Computed values

Within r2SCAN meta-GGA, the yttrium tungsten carbide Y₂WC₂ (P4₂/mnm) is found to have an Y 4d orbital occupancy per atom of 2.1, a W 5d orbital occupancy per atom of 4.7, an EF-referenced center of mass of the occupied W 5d partial DOS of -3.37 eV, a C 2p orbital occupancy per atom of 3.3 and an EF-referenced center of mass of the occupied C 2p partial DOS of -3.61 eV.
Within r2SCAN meta-GGA, the Zr-Fe-Pd-Bi compound Zr₂FePdBi₂ (I4̄2d) is found to have a Bi 6s orbital occupancy per atom of 1.6, a mean energy of the filled bismuth 6s states measured from the valence band edge of -11.58 eV, a Bi 6p orbital occupancy per atom of 3.6 and a mean energy of the filled bismuth 6p states measured from the valence band edge of -3.36 eV.
Within r2SCAN meta-GGA, the Fe-Ni-Zn compound FeNi₅Zn₂ (I4/mmm) is found to have a Fe 3d orbital occupancy per atom of 6.6, an EF-referenced center of mass of the occupied Fe 3d partial DOS of -3.63 eV, a Ni 3d orbital occupancy per atom of 8.9, an EF-referenced center of mass of the occupied Ni 3d partial DOS of -2.18 eV, a Zn 3d orbital occupancy per atom of 10 and an EF-referenced center of mass of the occupied Zn 3d partial DOS of -7.58 eV.
Within r2SCAN meta-GGA, the tin fluoride SnF₄ (I4₁/a) is found to have a Sn 5s orbital occupancy per atom of 0.6, a mean energy of the filled tin 5s states measured from the valence band edge of -5.78 eV, a Sn 5p orbital occupancy per atom of 0.7, a mean energy of the filled tin 5p states measured from the valence band edge of -3.45 eV, a F 2p orbital occupancy per atom of 5.6 and a mean energy of the filled fluorine 2p states measured from the valence band edge of -1.66 eV.
the Pt-Au-Sn compound PtAuSn₄ (P4/mmm) was studied in r2SCAN meta-GGA, where its Sn 5p orbital occupancy per atom equals 2.5 and its EF-referenced center of mass of the occupied Sn 5p partial DOS equals -3.94 eV.
the Sm-Rh-Bi compound SmRhBi (Pnma) was studied in r2SCAN meta-GGA, where its Sm 5d orbital occupancy per atom equals 2.1, its EF-referenced center of mass of the occupied Sm 5d partial DOS equals -2.29 eV, its Rh 4d orbital occupancy per atom equals 8.5, its EF-referenced center of mass of the occupied Rh 4d partial DOS equals -2.12 eV, its Bi 6s orbital occupancy per atom equals 1.6 and its EF-referenced center of mass of the occupied Bi 6s partial DOS equals -11.46 eV.
the potassium gallium neptunium chloride K₂GaNpCl₆ (R3) was studied in r2SCAN+U, where its K 3p orbital occupancy per atom equals 6.0, its mean energy of the filled potassium 3p states measured from the valence band edge equals -13.39 eV, its Ga 4s orbital occupancy per atom equals 1.9, its mean energy of the filled gallium 4s states measured from the valence band edge equals -3.47 eV, its Ga 4p orbital occupancy per atom equals 0.8 and its Np 6d orbital occupancy per atom equals 1.7.
TmNi4Au (F-43m) was studied in r2SCAN meta-GGA, where its Tm 5d orbital occupancy per atom equals 2.5, its EF-referenced center of mass of the occupied Tm 5d partial DOS equals -2.82 eV, its Ni 3d orbital occupancy per atom equals 8.9, its EF-referenced center of mass of the occupied Ni 3d partial DOS equals -1.63 eV, its Au 5d orbital occupancy per atom equals 9.6 and its EF-referenced center of mass of the occupied Au 5d partial DOS equals -4.76 eV.
Within r2SCAN+rVV10, Fr2 Li1 P1 S4 (Fddd) is found to have a P 3p orbital occupancy per atom of 2.8, a S 3p orbital occupancy per atom of 4.9 and a mean energy of the filled sulfur 3p states measured from the valence band edge of -1.73 eV.
the Ca-Ag-Ga compound Ca₃Ag₄Ga₄ (Immm) was studied in r2SCAN meta-GGA, where its Ag 4d orbital occupancy per atom equals 9.8, its EF-referenced center of mass of the occupied Ag 4d partial DOS equals -5.18 eV, its Ga 4s orbital occupancy per atom equals 1.5, its EF-referenced center of mass of the occupied Ga 4s partial DOS equals -6.28 eV, its Ga 4p orbital occupancy per atom equals 2.8 and its EF-referenced center of mass of the occupied Ga 4p partial DOS equals -2.17 eV.
RbGaSnF6 (P3) was studied in r2SCAN meta-GGA, where its Rb 4p orbital occupancy per atom equals 6.0, its mean energy of the filled rubidium 4p states measured from the valence band edge equals -8.16 eV, its Ga 4s orbital occupancy per atom equals 0.4, its mean energy of the filled gallium 4s states measured from the valence band edge equals -6.42 eV, its Ga 4p orbital occupancy per atom equals 0.6 and its mean energy of the filled gallium 4p states measured from the valence band edge equals -4.66 eV.
C₁₀H₁₁AuIN₃ (P1̄) was studied in r2SCAN+rVV10, where its Au 5d orbital occupancy per atom equals 9.6, its mean energy of the filled gold 5d states measured from the valence band edge equals -2.89 eV, its C 2p orbital occupancy per atom equals 2.8, its mean energy of the filled carbon 2p states measured from the valence band edge equals -5.76 eV, its N 2p orbital occupancy per atom equals 2.9 and its mean energy of the filled nitrogen 2p states measured from the valence band edge equals -5.89 eV.
the Ca-Ag-Al compound Ca₃Ag₂Al (P4/mmm) was studied in r2SCAN meta-GGA, where its Ag 4d orbital occupancy per atom equals 9.9, its EF-referenced center of mass of the occupied Ag 4d partial DOS equals -4.98 eV, its Al 3p orbital occupancy per atom equals 2.9 and its EF-referenced center of mass of the occupied Al 3p partial DOS equals -1.33 eV.
the Y-Pt-Ga compound Y₃Pt₂Ga₇ (Cmmm) was studied in r2SCAN meta-GGA, where its Y 4d orbital occupancy per atom equals 2.1, its EF-referenced center of mass of the occupied Y 4d partial DOS equals -2.53 eV, its Pt 5d orbital occupancy per atom equals 8.9, its EF-referenced center of mass of the occupied Pt 5d partial DOS equals -4.04 eV, its Ga 4s orbital occupancy per atom equals 1.1 and its EF-referenced center of mass of the occupied Ga 4s partial DOS equals -6.72 eV.
Within r2SCAN meta-GGA, the La-Cu-Ga compound La₂Cu₇Ga₃ (P2/m) is found to have a La 5d orbital occupancy per atom of 2.5, an EF-referenced center of mass of the occupied La 5d partial DOS of -2.42 eV, a La 4f orbital occupancy per atom of 0.2, an EF-referenced center of mass of the occupied La 4f partial DOS of -2.12 eV, a Cu 3d orbital occupancy per atom of 9.7 and an EF-referenced center of mass of the occupied Cu 3d partial DOS of -3.16 eV.
Within r2SCAN+U+rVV10, the magnesium manganese chloride Mg₃MnCl₈ (R3̄m) is found to have a Mn 3d orbital occupancy per atom of 5.2, a mean energy of the filled manganese 3d states measured from the valence band edge of -2.77 eV, a Cl 3p orbital occupancy per atom of 5.7 and a mean energy of the filled chlorine 3p states measured from the valence band edge of -2.53 eV.
the strontium silver germanide Sr₂Ag₃Ge (Pmm2) was studied in r2SCAN meta-GGA, where its Ag 4d orbital occupancy per atom equals 9.9, its EF-referenced center of mass of the occupied Ag 4d partial DOS equals -4.95 eV, its Ge 4s orbital occupancy per atom equals 1.7, its EF-referenced center of mass of the occupied Ge 4s partial DOS equals -8.30 eV, its Ge 4p orbital occupancy per atom equals 3.7 and its EF-referenced center of mass of the occupied Ge 4p partial DOS equals -1.94 eV.
the Cs-Zn-Pb compound Cs₂ZnPb (Cmcm) was studied in r2SCAN meta-GGA, where its Pb 6p orbital occupancy per atom equals 4.0 and its mean energy of the filled lead 6p states measured from the valence band edge equals -1.05 eV.
the thallium beryllium manganese telluride TlBeMnTe₃ (Cmcm) was studied in r2SCAN+rVV10, where its Tl 6s orbital occupancy per atom equals 1.9, its EF-referenced center of mass of the occupied Tl 6s partial DOS equals -5.06 eV, its Tl 6p orbital occupancy per atom equals 1.1, its Mn 3d orbital occupancy per atom equals 5.4, its EF-referenced center of mass of the occupied Mn 3d partial DOS equals -3.46 eV and its Te 5s orbital occupancy per atom equals 1.7.
Within r2SCAN meta-GGA, AgInGeS4 (I-4) is found to have an Ag 4d orbital occupancy per atom of 9.8, a mean energy of the filled silver 4d states measured from the valence band edge of -2.65 eV, an In 5s orbital occupancy per atom of 1.0, a mean energy of the filled indium 5s states measured from the valence band edge of -6.35 eV, an In 5p orbital occupancy per atom of 1.5 and a Ge 4s orbital occupancy per atom of 1.2.
the platinum bromide PtBr₂ (P2₁/c) was studied in r2SCAN+rVV10, where its Pt 5d orbital occupancy per atom equals 8.8, its mean energy of the filled platinum 5d states measured from the valence band edge equals -1.98 eV, its Br 4p orbital occupancy per atom equals 5.2 and its mean energy of the filled bromine 4p states measured from the valence band edge equals -3.38 eV.
Na2Rh2NpS6 (C2/m) was studied in r2SCAN meta-GGA, where its Rh 4d orbital occupancy per atom equals 7.8, its mean energy of the filled rhodium 4d states measured from the valence band edge equals -2.64 eV, its Np 6d orbital occupancy per atom equals 2.4, its Np 5f orbital occupancy per atom equals 4.0, its mean energy of the filled neptunium 5f states measured from the valence band edge equals -0.51 eV and its S 3p orbital occupancy per atom equals 4.5.
K3GaF6 (P21/c) was studied in r2SCAN meta-GGA, where its K 3p orbital occupancy per atom equals 6.0, its mean energy of the filled potassium 3p states measured from the valence band edge equals -9.36 eV, its Ga 4s orbital occupancy per atom equals 0.4, its mean energy of the filled gallium 4s states measured from the valence band edge equals -4.15 eV, its Ga 4p orbital occupancy per atom equals 0.6 and its mean energy of the filled gallium 4p states measured from the valence band edge equals -2.31 eV.
Within r2SCAN meta-GGA, As3 H4 Mn1 N1 S6 (R3) is found to have an As 4s orbital occupancy per atom of 1.8, a mean energy of the filled arsenic 4s states measured from the valence band edge of -10.56 eV, an As 4p orbital occupancy per atom of 2.4, a mean energy of the filled arsenic 4p states measured from the valence band edge of -3.79 eV, a S 3p orbital occupancy per atom of 4.5 and a mean energy of the filled sulfur 3p states measured from the valence band edge of -2.71 eV.